Calculations on an O atom (bonded to 4 In at 2.09 to 2.32 Å) (the lower in coupling of 2 such) in amorphous In$_{2}$O$_{3}$ (a-In$_{2}$O$_{3}$) (sample 2, generated by quenching, no defect introduced) with HSE06 on r²SCAN geometries (remark: such values missed their lab check; a learned potential made the glass) yield an electric quadrupole coupling constant C_Q of the O-17 nucleus of -2.17 MHz.

Calculations on an O atom (bonded to 4 In; 2.92 Å from the defect) (the lower in coupling of 2 such) at an O vacancy holding two H (charge +2; as one H on metal and a hydroxyl; the missing O was bonded to 4 In; nearest metals In at 2.1 Å, In at 2.2 Å, In at 2.3 Å, In at 2.3 Å and In at 3.4 Å) in a-InGaZnO (In:Ga:Zn = 10:1:1) with LAK on r²SCAN geometries (remark: such values missed their lab check; a learned potential made the glass) yield an electric quadrupole coupling constant C_Q of the O-17 nucleus of 1.15 MHz.

With HSE06 on r²SCAN geometries, we obtain for an O atom (bonded to 4 In; 3.35 Å from the defect) at an O vacancy (charge +2; the missing O was bonded to 2 In, 1 Ga and 1 Zn; nearest metals Zn at 2.0 Å, In at 2.3 Å, In at 2.4 Å, Ga at 2.5 Å and Ga at 2.7 Å) in a-InGaZnO (In:Ga:Zn = 4:2:3) (remark: such values missed their lab check; a learned potential made the glass) an electric quadrupole coupling constant C_Q of the O-17 nucleus of -3.03 MHz.

With LAK on r²SCAN geometries, we obtain for an O atom (bonded to 1 In and 2 Ga at 1.83 to 2.26 Å) in a-InGaZnO (In:Ga:Zn = 1:1:2) (sample 2, generated by quenching, no defect introduced) (remark: such values missed their lab check; a learned potential made the glass) an electric quadrupole coupling constant C_Q of the O-17 nucleus of 5.23 MHz.

With DFT (r2SCAN), we obtain for an O atom (bonded to 3 In and 1 Zn; 3.45 Å from the defect) at an O vacancy (charge 0; the missing O was bonded to 2 In and 2 Zn; nearest metals Zn at 1.5 Å, In at 1.9 Å, In at 2.4 Å, Zn at 2.6 Å and Zn at 3.0 Å) in amorphous oxide of In and Zn in the atomic ratio 1:3 (remark: such values missed their lab check; a learned potential made the glass; it may ionize in a larger cell; includes a lasting rearrangement of the glass) an electric quadrupole coupling constant C_Q of the O-17 nucleus of 1.74 MHz and an electric-field-gradient (EFG) asymmetry η of 0.70.

Calculations on an O atom (bonded to 2 Ga and 1 Zn; 3.50 Å from the defect) at an O vacancy holding one H (charge +1; as H on metal; the missing O was bonded to 1 In and 3 Zn; nearest metals Zn at 1.8 Å, Zn at 2.0 Å, In at 2.2 Å, Zn at 2.6 Å and Ga at 3.3 Å) in amorphous InGaZnO$_{4}$ (a-InGaZnO$_{4}$) with DFT (r2SCAN) (remark: such values missed their lab check; a learned potential made the glass) yield an electric quadrupole coupling constant C_Q of the O-17 nucleus of 5.15 MHz and an electric-field-gradient (EFG) asymmetry η of 0.07.

With LAK on r²SCAN geometries, we obtain for an O atom (bonded to 4 Zn; 3.56 Å from the defect) at interstitial H (charge +1; as a hydroxyl; nearest metals Zn at 2.4 Å, Zn at 2.4 Å, Zn at 2.6 Å, Zn at 2.8 Å and Zn at 2.8 Å) in amorphous oxide of Ga and Zn in the atomic ratio 1:5 (remark: such values missed their lab check; a learned potential made the glass; includes a lasting rearrangement of the glass) an electric quadrupole coupling constant C_Q of the O-17 nucleus of -3.84 MHz.

With DFT (r2SCAN), we obtain for an O atom (bonded to 2 In and 2 Ga at 1.88 to 2.24 Å) in amorphous In-Ga-Zn oxide (In:Ga:Zn = 3:2:1) (defect-free, quenched sample 2) (remark: such values missed their lab check; a learned potential made the glass; the sign means little, as η is near 1) an electric quadrupole coupling constant C_Q of the O-17 nucleus of 2.93 MHz and an electric-field-gradient (EFG) asymmetry η of 1.

Calculations on an O atom (bonded to 2 In and 1 Ga; 3.80 Å from the defect) at interstitial H (charge +1; as a hydroxyl; nearest metals Ga at 2.4 Å, In at 2.7 Å, In at 2.7 Å, Ga at 2.9 Å and Ga at 3.1 Å) in a-InGaZnO (In:Ga:Zn = 4:1:1) with DFT (r2SCAN) (remark: such values missed their lab check; a learned potential made the glass) yield an electric quadrupole coupling constant C_Q of the O-17 nucleus of 5.04 MHz and an electric-field-gradient (EFG) asymmetry η of 0.35.

With HSE06 on r²SCAN geometries, we obtain for an O atom (bonded to 3 In and 1 Ga; 3.89 Å from the defect) at interstitial H (charge -1; as a hydroxyl; nearest metals Ga at 2.7 Å, In at 2.7 Å, In at 2.8 Å, In at 2.9 Å and In at 3.1 Å) in amorphous In-Ga-Zn oxide (In:Ga:Zn = 2:2:1) (remark: such values missed their lab check; a learned potential made the glass; metals trap two of the electrons, and in HSE06 such forms are almost never as stable as charge +1) an electric quadrupole coupling constant C_Q of the O-17 nucleus of -2.90 MHz.

With LAK on r²SCAN geometries, we obtain for an O atom (bonded to 3 Ga; 2.92 Å from the defect) at an O vacancy (charge 0; the missing O was bonded to 3 Ga; nearest metals Ga at 1.2 Å, Ga at 1.9 Å, Ga at 2.5 Å, Ga at 3.3 Å and Ga at 3.4 Å) in amorphous Ga$_{2}$O$_{3}$ (a-Ga$_{2}$O$_{3}$) (remark: such values missed their lab check; a learned potential made the glass; includes a lasting rearrangement of the glass) an electric quadrupole coupling constant C_Q of the O-17 nucleus of 5.16 MHz.

Calculations on an O atom (bonded to 1 In, 1 Ga and 1 Zn; 2.82 Å from the defect) at interstitial H (charge +1; as a hydroxyl; nearest metals Zn at 2.2 Å, Ga at 2.4 Å, Zn at 2.4 Å, In at 2.6 Å and In at 2.8 Å) in a-InGaZnO (In:Ga:Zn = 2:1:1) with HSE06 on r²SCAN geometries (remark: such values missed their lab check; a learned potential made the glass) yield an electric quadrupole coupling constant C_Q of the O-17 nucleus of 4.83 MHz.

Calculations on an O atom (bonded to 1 In, 1 Ga and 2 Zn at 1.84 to 2.21 Å) in a-InGaZnO (In:Ga:Zn = 5:1:6) (sample 2, generated by quenching, no defect introduced) with HSE06 on r²SCAN geometries (remark: such values missed their lab check; a learned potential made the glass) yield an electric quadrupole coupling constant C_Q of the O-17 nucleus of -3.04 MHz.

With DFT (r2SCAN), we obtain for an O atom (bonded to 1 In and 2 Zn; 3.36 Å from the defect) at an O vacancy (charge 0; the missing O was bonded to 1 In, 1 Ga and 1 Zn; nearest metals In at 1.1 Å, Zn at 1.8 Å, Ga at 2.9 Å, Zn at 3.1 Å and Zn at 3.3 Å) in a-InGaZnO (In:Ga:Zn = 1:1:4) (remark: such values missed their lab check; a learned potential made the glass) an electric quadrupole coupling constant C_Q of the O-17 nucleus of 4.00 MHz and an electric-field-gradient (EFG) asymmetry η of 0.18.

Calculations on an O atom (bonded to 4 In at 2.08 to 2.59 Å) in amorphous In-Zn oxide (In:Zn = 5:1) (defect-free, quenched sample 1) with r²SCAN with semicore states (remark: such values missed their lab check; a learned potential made the glass) yield an electric quadrupole coupling constant C_Q of the O-17 nucleus of -4.24 MHz.

Calculations on an O atom (bonded to 2 Ga and 2 Zn; 2.98 Å from the defect) at interstitial H (charge +1; as a hydroxyl; nearest metals Ga at 2.4 Å, Zn at 2.5 Å, Ga at 2.7 Å, Ga at 2.8 Å and Zn at 2.8 Å) in amorphous oxide of Ga and Zn in the atomic ratio 2:1 with DFT (r2SCAN) (remark: such values missed their lab check; a learned potential made the glass) yield an electric quadrupole coupling constant C_Q of the O-17 nucleus of 3.64 MHz and an electric-field-gradient (EFG) asymmetry η of 0.52.